First-principles data

DFT-PBEsol predicts that the (110) facet of Hf2AgCu [P4mm, No. 99] (14.1 Å slab) has a calculated E_gap of 0.00 eV. r2SCAN-L gives Sb2AsTeS [C2/m, No. 12] (remark: doubtful: it includes the strain energy of another functional's geometry) a ΔE_f of -0.13 eV per atom. PBEsol+SOC predicts that the (100) facet of UWC2 [Pnma, No. 62] (11.2 Å slab) has a density of electronic states g(E) within roughly 0.2 eV on either side of the Fermi level of 1.294 states/eV per atom. DFT (r2SCAN) gives Cd substituting for In in LaPdIn4Ga2 [P4/mmm] (1 in 16) a substitution energy E_sub of 0.06 eV.